DFT results

Task: estimate the GGA-PBEsol result for BaSrHf2O6 (Fm-3m, no. 225).
Answer: volume 14.1 Å³ per atom